Computed values

We ran DFT-HSE06 on zinc on the indium site with added hydrogen near the interface of a-HfO₂ on a-In₂O₃ (3.1 Å from interface 1 on the amorphous In₂O₃ side) (remark: one site in one model; includes a wider rearrangement of the stack; not checked against measurements) and found that its binding energy (positive if bound) relative to interstitial H 4.9 Å into the amorphous In2O3 (Fermi level at the VBM of amorphous In2O3) is -0.31 eV and its binding energy (positive if bound) relative to interstitial H 4.9 Å into the amorphous In2O3 (Fermi level at mid-gap of amorphous In2O3) is 0.26 eV.
We ran RPBE//r²SCAN+rVV10 on the reaction B(CH3)3(g) → B(CH3)2* + CH3* (dissociative adsorption; the two halves go to the two atoms of one dimer) at whichever two nearby dimer atoms give the lowest path (bare Si and bare Si) on (2×1) Si(001) at zero adsorbate coverage (calculated in a cell of 2.36 square nanometers) (remark: r2SCAN+rVV10 missed its lab check on barriers) and found that its activation barrier (from the adsorbed state) is 0.28 eV, its transition-state energy (relative to the separated reactants) is 0.39 eV, its reverse barrier is 1.72 eV and its overall barrier (largest rise from any state to a later one) is 0.39 eV.
We ran r²SCAN+rVV10//rev-vdW-DF2 on the reaction TiF4(g) + 3 SiH4(g) → TiSi2(s) + SiF4(g) + 6 H2(g) (remark: this method missed its lab check, putting depositions too far uphill) and found that its electronic reaction energy is -1.63 eV, its reaction free energy with each gas at 1 bar (200 °C) is -3.02 eV, its reaction free energy with each gas at 1 bar (300 °C) is -3.28 eV and its reaction free energy with each gas at 1 bar (400 °C) is -3.56 eV.
We ran r²SCAN with HSE06 band edges + a polaron self-interaction correction on Na on Sc's site in cubic Sc2O3 (Ia-3) (on the 8a site with 6 O neighbours at a mean 2.12 Å) (remark: a charge may not be stable; such peaks were too low in GaN) and found that its emission peak if radiative (electron capture at charge -1) is 3.28 eV.
When the Sb-on-B substitutional defect paired with a neighbouring H adatom in unsupported monolayer h-BN is calculated with rev-vdW-DF2, the most stable charge with Fermi level in mid gap is 0.00 e.
When Mo substituting for Ir at the Σ5 (310)[001] symmetric tilt grain boundary in CsCl-type IrAl (one solute atom per 0.85 nm²) is calculated with DFT-r2SCAN (remark: not checked against measurements), the Rice-Wang change in the work of separation per solute atom (negative if embrittling) (solute left where the cleavage finds it) is 1.10 eV, the change in the work of separation per area (solute left where the cleavage finds it) is 0.21 J/m² and the free-surface segregation energy from a substitutional site in bulk IrAl (negative if bound) (solute left where the cleavage finds it) is 1.07 eV.
We ran DFT-r2SCAN on C on Ge's site next to interstitial H in diamond-cubic Ge (Fd-3m) (at the measured lattice, charge 0, C3v symmetry, local vibrational mode: the 2nd highest of 4, a bend or wag of H across its bond to C, 2-fold degenerate) and found that its harmonic wavenumber is 939 cm-1, its harmonic wavenumber (64-site cell, one k-point) is 939 cm-1, its harmonic wavenumber (D in place of the defect's H) is 701 cm-1 and its harmonic wavenumber (¹³C in place of ¹²C at the defect's C) is 936 cm-1.
We ran optB88-vdW//rev-vdW-DF2 on the reaction Si2Cl6* → 2 SiCl3* on Ni/Si-terminated NiSi(111) precovered with 1.9 acac per nm² (1.54 nm² cell, acac: acetylacetonate) (remark: the same calculation in rev-vdW-DF2 missed its lab check on clean surfaces' barriers; DFT didn't follow the whole path; the clean surface's cell may differ in width; the clean surface's value is doubtful; further bonds break past the saddle; it binds differently on the clean surface) and found that its energy of the transition state less that on the clean surface, both relative to the gas is 0.19 eV.
When the bond-breaking step Al(CH₃)I* → AlI* + CH₃* on the Al/Cu-terminated (101) slab of θ-CuAl₂ is calculated with r²SCAN+rVV10//rev-vdW-DF2 (remark: this method puts whole depositions too far uphill), the reaction energy (each species adsorbed separately) is 0.06 eV.
We ran PBEsol on r²SCAN geometries on Hf on W's site in WN (Pm-3m) (rich limits set by the pure elements or spontaneous vacancies, ignoring other compounds) (remark: not checked against measurements) and found that its solution energy (W-rich, Hf from bulk Hf) is -0.90 eV and its solution energy (N-rich, Hf from bulk Hf) is -1.99 eV.
We ran HSE06 ΔSCF on an O atom (bonded to 1 Zn at 1.95 Å, 1 Ga at 1.97 Å and 1 In at 2.21 Å; 2.9 Å from the defect's centre; 5.4 Å into the amorphous InGaZnO4 from the interface) at interstitial O (charge -2; 6.4 Å into the amorphous InGaZnO4 from the interface) in a stack of amorphous Al2O3 on amorphous InGaZnO4 (remark: atoms' shifts narrowly missed their lab check; one small model of the interface; includes a wider rearrangement of the stack) and found that its core-level O 1s binding-energy shift (relative to the mean line inside the amorphous InGaZnO4 without the defect) is -1.06 eV.
We ran r²SCAN+rVV10 on iPrOH adsorbed on bare rutile TiO2(110) (coverage 0.87 per nm², intact) (remark: depends on the slab's thickness) and found that its adsorption energy (negative if bound) is -1.51 eV.
When the reaction Al(CH3)2ClF* → Al(CH3)ClF* + CH3* on Al-terminated D023-ZrAl3(110) is calculated with rev-vdW-DF2, the Al-C distance in the transition state (breaking bond) is 2.17 Å, the magnitude of the transition state's imaginary frequency (rigid slab) is 65 cm-1, the net Bader charge on the adsorbate in the transition state is -1.11 e and the zero-point correction to the forward barrier is 0.00 eV.
We ran r²SCAN+rVV10 on the band of the rock of NH2 bonded to two Mo (mixed with the twist of NH2 bonded to two Mo; the lower in wavenumber of 2 such; one mode per cell) at the reacting site after the step NH3 → NH2* + H* (NH3 dissociates at a bond to H) on Mo(110) with a (2×1) half-layer of O in threefold hollows (cell covering 1.1 square nanometres) (remark: such values missed their lab check in r2SCAN+rVV10; the product may have lower forms) and found that its harmonic wavenumber is 663 cm-1 and its harmonic wavenumber with D in place of H is 483 cm-1.
We ran PBEsol ΔSCF on HSE06 geometries on an O atom (bonded to 2 Si at 1.60 Å with an angle of 156°; 2.9 Å from the defect's centre; 4.6 Å into the amorphous SiO2 from the other interface) at an O dangling bond (backed by one Si) with F in place of the O (charge 0; 5.4 Å into the amorphous SiO2 from the interface) in a stack of SiO2 on Si(001) (model 3) (remark: atoms' shifts narrowly missed their lab check; one small model of the interface) and found that its core-level O 1s binding-energy shift (relative to the same atom without the defect) is -0.37 eV, its initial-state part of the O 1s shift (relative to the same atom without the defect) is -0.49 eV and its final-state (screening) part of the O 1s shift (relative to the same atom without the defect) is 0.12 eV.
When the aqueous cleavage of the Si-N bond of Si(OSiH3)2(NH2)-NHSiH3 (a cluster model of silicon oxynitride) by HO2⁻ (keeping its O-O bond) (3 further explicit waters, etchant at 1 mol/L, associative path) is calculated with ωB97M-V/C-PCM//B3LYP-D4 (remark: this method missed its lab check; the change with temperature is unreliable; probably overstates the barrier, as another protonated group would leave first; ωB97M-V's Si-N barriers are far below those from measured etch rates), the log10 of the Eyring rate per bond in s⁻¹ (80 °C, 1 mol/L of etchant) is 5.3.
We ran rev-vdW-DF2 on the reaction Al(N(CH3)2)2(iPr-amd)* → Al(N(CH3)2)2* + iPr-amd* on Al-terminated NiAl(100) (iPr-amd: N,N'-diisopropylacetamidinate) and found that its Al-N distance in the transition state (breaking bond) is 2.39 Å, its magnitude of the transition state's imaginary frequency (rigid slab) is 60 cm-1, its net Bader charge on the adsorbate in the transition state is -1.75 e and its zero-point correction to the forward barrier is 0.03 eV.
We ran DFT-r2SCAN on an O atom (bonded to 3 In and 1 Zn; 3.66 Å from the defect) at an O vacancy holding one H (charge -1; as H on metal; the missing O was bonded to 2 In and 1 Ga; nearest metals In at 1.8 Å, In at 1.8 Å, Ga at 2.1 Å, In at 3.1 Å and Ga at 3.2 Å) in amorphous InGaZnO_x (In/Ga/Zn molar ratio 4/2/3) (remark: not checked against measurements; a learned potential made the glass; it may ionize in a larger cell; metals trap two of the electrons, and in HSE06 such forms are almost never as stable as charge +1; without the cell's charged background, about 0.2 eV higher per unit of positive charge; with the core hole its sign may differ) and found that its initial-state O 1s binding-energy shift (relative to its element's mean in the defect-free film) is -0.24 eV and its initial-state O 1s binding-energy shift (relative to the same atom without the defect) is -0.06 eV.
When an O atom (bonded to 1 In, 1 Ga and 1 Zn; 2.87 Å from the defect) at an O vacancy holding one H (charge +1; as H on metal; the missing O was bonded to 4 In; nearest metals In at 2.0 Å, In at 2.0 Å, In at 2.3 Å, In at 3.6 Å and In at 3.6 Å) in amorphous In-Ga-Zn oxide (In:Ga:Zn = 5:1:3) is calculated with DFT-r2SCAN (remark: such values missed their lab check; a learned potential made the glass), the quadrupole coupling C_Q of ¹⁷O is -5.03 MHz and the field-gradient asymmetry η is 0.86.
We ran r²SCAN on r²SCAN+rVV10 geometries on a free-standing (001) slab of tetragonal (P42/nmc) ZrO₂ with 5 cation layers (bare slab, Miller indices for a 3.6 × 3.6 × 5.2 Å cell) (remark: not checked against measurements; it may have no barrier to the lower form; only metastable) and found that its surface energy (mean of both faces) is 1.38 J/m2, its energy relative to the bulk monoclinic (P21/c) phase is 524.1 meV per cation and its magnitude of the difference between its faces' vacuum levels is 0.01 eV.
We ran DFT-r2SCAN on an As vacancy near the interface of Al2O3 on cation-terminated In0.5Ga0.5As(001) (2.0 Å into the In0.5Ga0.5As from interface 1, the upper cation-terminated (001) face of In0.5Ga0.5As against Al2O3, at a site bonded to 2 Ga + 2 In, Fermi level at the VBM of In0.5Ga0.5As, against grey As) (remark: one site in one model; includes a wider rearrangement of the stack; not converged with the cell's size; not checked against measurements) and found that its formation energy (charge -3) is 4.53 eV.
When the V_Ga-Zn_Ga associate in InGaZnO₄ (#10) (cation-ordered structure, total magnetic moment 4 μB for q = +2 and 3 μB for q = +1) is calculated with DFT-r2SCAN (remark: the same atoms are lower as another defect; one charge would lose its carrier to a band; depends on the cell's size; such energies were too low in their lab check), the vertical emission energy if radiative (electron capture at charge +2) is 1.77 eV.
When a freestanding (112) thin film (t = 1.09 nm) of NbP (#109) (10 atomic layers thick, inequivalent surfaces, Nb-terminated top covered by an ordered fluorine overlayer at 3.4 atoms nm⁻²) is calculated with RPBE on rescaled r²SCAN geometries (remark: functionals differ widely on its moments), the density of states at the Fermi level (per atom of the conductor) is 0.514 states/(eV atom).
When Si-Si scission by HF(aq) (Si model cluster: Si(SiH₃)(OH)₂-SiH₃) (associative attack at 1 molar etchant, with 6 more water molecules included explicitly) is calculated with r²SCAN-D4/SMD//B3LYP-D4 (remark: this method missed its lab check; the change with temperature is unreliable; rough, as its top isn't a saddle), the log10 of the Eyring rate per bond in s⁻¹ (80 °C, 1 mol/L of etchant) is 1.8.
When the reaction SiI3* → SiI2* + I* on Mo/Si-terminated tetragonal MoSi2(110) is calculated with RPBE//rev-vdW-DF2, the activation barrier from the adsorbed reactant is 0.49 eV.
When a polar orthorhombic Hf₀.₅Zr₀.₅O₂(111) thin film (space group Pca2_1) with platinum (111) top and bottom electrodes shorted together (6 cation planes thick, ordered alloy, fcc Pt strained to fit the film, abrupt single-domain model, polarization counted from cubic fluorite, with 1/2 O removed and 1/2 N added for each outermost cation at its top interface, polarized away from the top interface, at the interface that the polarization points away from) is calculated with r²SCAN+rVV10 (remark: not checked against measurements), the greatest height of the film's O beyond its outermost cations is 0.52 Å.
We ran DFT-PBEsol on the H_C defect in 4H-SiC (4H polytype, H displaced from the quasi-cubic C site, q = -1) (remark: from a small supercell, whose images affect the defect strongly) and found that its distance from H to Si (the nearest Si among the neighbors of H and of its starting site) is 1.58 Å, its distance from H to Si (the 2nd nearest Si among the neighbors of H and of its starting site) is 1.64 Å, its distance from H to Si (the 3rd nearest Si among the neighbors of H and of its starting site) is 2.37 Å, its distance from H to C (the nearest C among the neighbors of H and of its starting site) is 2.46 Å and its distance from H to Si (the 4th nearest Si among the neighbors of H and of its starting site) is 2.51 Å.
When 4H-SiC (P63mc) at a substitutional Zn doping level of 7.6×10²⁰/cm³ (1.56% of Si lattice sites) (uncharged dopants in a regular array, each on a hexagonal site next to 4 carbon atoms, r2SCAN lattice as before doping, 3m symmetry at the dopant, SOC ignored) is calculated with TASK on r²SCAN geometries (remark: not checked against measurements; another form is close in energy, and other methods may prefer it), the shift of the conduction band edge on doping (aligned at the host's cores) is 0.075 eV, the spectral weight kept by the conduction band edge is 98 %, the share of the conduction band edge on Zn is 0.6 % and the spin splitting of the conduction band edge (minority minus majority) is 0.011 eV.
We ran r²SCAN+rVV10 on polar orthorhombic ZrO₂ (space group Pca2_1) with 3.12% of the cations replaced by Sr and 6.25% by Nb (fully relaxed, one Zr₂₉Nb₂SrO₆₄ SQS, lowest unconstrained polarization switching pathway found for 32 f.u.) and found that its volume per cation site (at the transition state) is 34.19 Å³ and its calculated band gap (at the transition state) is 3.72 eV.
We ran optB88-vdW//rev-vdW-DF2 on the reaction Rh(acac)(cod)* → Rh(CH3C(O)CHC(CH2)O)(cod)* + H* on Rh(111) precovered with 11.4 Al per nm² (1.57 nm² cell, acac: acetylacetonate, cod: 1,5-cyclooctadiene) (remark: the same calculation in rev-vdW-DF2 missed its lab check on clean surfaces' barriers; the layer has a lower arrangement that the search missed; the surface itself rearranges; the search may have missed a lower arrangement of the layer) and found that its energy of the transition state relative to the gas-phase reactant is -2.77 eV.
We ran LAK on r²SCAN geometries on a Zn atom (bonded to 4 O; 3.50 Å from the defect) at an O vacancy (charge 0; the missing O was bonded to 3 In; nearest metals In at 1.5 Å, In at 2.2 Å, In at 2.6 Å, In at 3.5 Å and Zn at 3.5 Å) in amorphous In-Ga-Zn oxide (In:Ga:Zn = 5:1:6) (remark: such values missed their lab check; a learned potential made the glass; includes a lasting rearrangement of the glass) and found that its quadrupole coupling C_Q of ⁶⁷Zn is 16.2 MHz.
We ran optB86b-vdW on a WSe₂ 5-layer with stacking sequence AbA/BcB/CaC/BcB/AbA (site letters run upward through the stack, cations lowercase and anions uppercase) (remark: not checked against measurements; sensitive to the choice of valence shells) and found that its interlayer binding energy (per interface) is 24.84 meV/Å².